compound  space group  case  method  remark  result  measured
Ca3Sc2O6  R-3c  -  HSE06 hybrid DFT  -  volume 12.8 Å^3/atom  -
MoSbO5  Pc  -  r2SCAN+rVV10  -  volume 12.6 Å^3/atom  -
TiGe3  C2/c, No. 15  -  r2SCAN meta-GGA  -  formation enthalpy -0.24 eV per atom  -
SrCaSc2O5  P21/m, No. 11  -  r2SCAN meta-GGA  -  density ρ 4.23 g/cm^3; energy above the convex hull of competing phases 27 meV atom⁻¹; cohesive energy E_c 6.43 eV per atom  -
Fe24AsSe3S20  Cmm2, No. 35  -  r2SCAN meta-GGA  -  density ρ 3.99 g/cm^3; energy above the convex hull of competing phases 13 meV atom⁻¹; cohesive energy E_c 4.28 eV per atom; DOS(E_F) 0.20 per eV per atom  -
AcNiO3  Pm-3m  -  r2SCAN+U  -  magnetic moment per atom 0.20 Bohr magnetons per atom  -
Mg3B2I12  P-3, No. 147  -  HSE06 hybrid DFT  -  theoretical bandgap energy 3.67 eV  -
Li2BeCl4  I-42m  -  r2SCAN meta-GGA  -  volume 21.7 Å^3/atom  -
LiAl(SeO4)2  C2/m, No. 12  -  r2SCAN meta-GGA  -  magnetic moment per atom 0.00 Bohr magnetons per atom  -
Mg3O2Se  Cmc21, No. 36  -  r2SCAN+rVV10  -  volume 15.1 Å^3/atom  -
CoIn2GaO6  Amm2  -  r2SCAN meta-GGA  -  B_0 187 GPa  -
Ba3Mn2Ta2O12  Pn-3m, No. 224  -  r2SCAN+U  -  volume 12.9 Å^3/atom  -
La2MnRuP2O2  P-4m2, No. 115  -  r2SCAN meta-GGA  -  modulus of rigidity 53 GPa; modulus of elasticity in tension 135 GPa  -
AcW2As5  P-1, No. 2  ISPIN = 1  r2SCAN+rVV10  -  density ρ 9.22 g/cm^3; cohesive energy E_c 4.95 eV per atom; DOS(E_F) 0.185 per eV per atom  -
BaMgS2  Pnma, No. 62  -  HSE06 hybrid DFT  -  theoretical bandgap energy 2.90 eV  -
(010)-oriented LaMoO3 surface  Pnma, No. 62  -  r2SCAN meta-GGA  may be polar  surface energy σ 1.61 J/m²  -
TaMoCrC  P4/nmm  -  r2SCAN meta-GGA  -  density ρ 10.80 g/cm^3; energy above the convex hull of competing phases 337 meV atom⁻¹; cohesive energy E_c 6.19 eV per atom; DOS(E_F) 0.46 per eV per atom  -
γ-Mg2GeO4  -  -  r2SCAN meta-GGA  -  density ρ 4.39 g/cm^3; energy above the convex hull of competing phases -18 meV atom⁻¹; cohesive energy E_c 5.23 eV per atom  density = 4.389 g/cm³ (spinel, single crystal, 298 K)
Mg4In14Sb17  Imm2, No. 44  -  r2SCAN+rVV10  -  density ρ 5.28 g/cm^3; energy above the convex hull of competing phases 29 meV atom⁻¹; cohesive energy E_c 2.84 eV per atom; DOS(E_F) 0.18 per eV per atom  -
WCr2  I4/mmm, No. 139  -  r2SCAN meta-GGA  -  density ρ 11.85 g/cm^3; cohesive energy E_c 4.80 eV per atom; DOS(E_F) 0.249 per eV per atom  -
NaGaH4  Cmcm, No. 63  -  r2SCANh  -  theoretical bandgap energy 6.01 eV  -
ZrMoO5  P21/c, No. 14  -  r2SCAN+rVV10  -  volume 13.7 Å^3/atom  -
BiSb  C2/m, No. 12  -  r2SCAN+D4  -  density ρ 8.07 g/cm^3; energy above the convex hull of competing phases 47 meV atom⁻¹; DOS(E_F) 0.11 per eV per atom  BiSb (R-3m): density = 8.392 g/cm³ (284.15 K, specific gravity of Bi-Sb alloy)
Cu3SnO5  P212121, No. 19  -  r2SCAN+U  -  B_0 146 GPa  -
L10 NiPt  -  -  r2SCAN meta-GGA  -  density ρ 16.02 g/cm^3; energy above the convex hull of competing phases 69 meV atom⁻¹; cohesive energy E_c 5.23 eV per atom; DOS(E_F) 0.89 per eV per atom  -
TiRuO4  I41/a  -  r2SCAN+U  -  B_0 252 GPa  -
(11-20)-oriented Th2Fe9Si surface  P3m1, No. 156  -  r2SCAN meta-GGA  -  electron work function 3.76 eV  -
Bi2O3  P-421c, No. 114  -  G0W0@r2SCAN (with r2SCAN's spin-orbit coupling added)  -  theoretical minimum direct band gap (G0W0+SOC) 2.77 eV; theoretical offset of the smallest direct gap above the band gap in G0W0 with SOC 0.00 eV  -
In2SbTe2  C2/m, No. 12  -  r2SCAN+rVV10  -  theoretical bandgap energy 0.84 eV  -
Rb3Fe2GaO6  P2221, No. 17  -  r2SCAN meta-GGA  -  formation enthalpy -1.85 eV per atom  -
GdY3RuI5  P1, No. 1  -  r2SCAN meta-GGA  -  volume 35.1 Å^3/atom  -
YW4B  Pmmn, No. 59  -  r2SCAN meta-GGA  -  density ρ 14.05 g/cm^3; energy above the convex hull of competing phases 38 meV atom⁻¹; cohesive energy E_c 7.16 eV per atom; DOS(E_F) 0.40 per eV per atom  -